First-principles data

* [WF₃(OH)₂(H₂O)]− in water, octahedrally coordinated, triplet spin state: ωB97M-V/SMD//B3LYP-D4 with no outer waters (remark: a species may have a lower form) HOMO energy -7.034 eV, LUMO energy (may be a diffuse state) 0.762 eV, continuum solvation energy -394.4 kJ/mol, dipole moment (about the center of mass) 14.76 D
* [CuI₂(H₂O)]− in water, distorted trigonal planar, singlet: ωB97M-V/SMD//B3LYP-D4 with no outer waters HOMO energy -8.089 eV, LUMO energy (may be a diffuse state) 0.728 eV, continuum solvation energy -217.6 kJ/mol, dipole moment (about the center of mass) 5.81 D
* aqueous [V(C6H5O7)(H2O)3], octahedral, triplet, ligand bound by 1 alcohol O and 2 carboxyl O, protonated at carboxyl O; ligand, in any protonation state: citrate: ωB97M-V/SMD//B3LYP-D4 with no outer waters HOMO energy -9.416 eV, LUMO energy (may be a diffuse state) 0.057 eV, continuum solvation energy -299.3 kJ/mol, dipole moment 25.15 D
* [Sc(H₂PO₄)₂(H₂O)₄]+ (solvent: water), octahedral, singlet, ligand bound by 2 phosphoryl O, protonated at phosphoryl O ×4; ligand, in any protonation state: phosphate: ωB97M-V/SMD//B3LYP-D4 with no outer waters HOMO energy -10.909 eV, LUMO energy (may be a diffuse state) 0.363 eV, continuum solvation energy -512.9 kJ/mol, dipole moment (about the center of mass) 31.86 D
* [Sc(C₂HO₄)(H₂O)₅]2+ in water, distorted pentagonal bipyramidal, singlet, ligand bound by 2 carboxyl O, protonated at carboxyl O; ligand, in any protonation state: oxalate: ωB97M-V/SMD//B3LYP-D4 with no outer waters HOMO energy -10.905 eV, LUMO energy (may be a diffuse state) 0.052 eV, continuum solvation energy -949.8 kJ/mol, dipole moment (about the center of mass) 20.33 D